Simulation summary

crystal & functional & separation work [J/m²] & shortest interfacial contact distance [Å] & interface dipole [eV] \\
\hline
cubic NaF(100) grown on orthorhombic Te$_{2}$SO$_{7}$(010) & r2SCAN+rVV10 & 0.121 & 2.38 & -0.0825 \\
zinc-blende BeTe(110) grown on rhombohedral CdCN$_{2}$(11$\bar{2}$0) & r2SCAN+rVV10 & 1.08 & 1.66 & 1.52 \\